Computed values

* GaY2BN4 (P3m1, trigonal): DFT-PBE theoretical bandgap 0.63 eV
* ordered PbTi0.5Hf0.5O3 (Pmm2, orthorhombic): DFT-r2SCAN (remark: doubtful: it includes the strain energy of another functional's geometry) formation energy from the elements -2.70 eV/atom
* Zr3SiO8 (P4/mmm): DFT-r2SCAN density ρ 5.782 g cm⁻³, mean NN distance 2.141 Å, a 3.511 Å, cell parameter along the c axis 10.01 Å, avg. NN distance at the Si site (8 neighbors) 2.092 Å
* cubic SrF2, -0.8% biaxial strain in the (110) plane: PBE+D3(BJ) (remark: doubtful) mh* (harmonic average over directions) 2.132 m_0
* Fe (Im-3m, cubic), +1.6% biaxial strain in the (001) plane, other dimensions held: MACE-MPA-0 (machine-learned potential) elastic strain energy 8.493 meV atom⁻¹, average of the two in-plane principal stresses (tension taken as positive) 6.919 GPa
* Fe3CoPd8 (P2/m, monoclinic): EAM (force field) lowest optical phonon frequency at Γ (imaginary shown as negative) 65.03 cm^-1
* InI3, two-dimensional (2D) nanosheet: DFT-r2SCAN ionization energy 6.69 eV
* KLaSn2O6 (Fm-3m): LDA+U VRH shear modulus G 98.96 GPa, Young's modulus (Voigt–Reuss–Hill average) 250.8 GPa, elastic modulus C11 345.5 GPa, elastic modulus C12 96.30 GPa, elastic modulus C44 84.79 GPa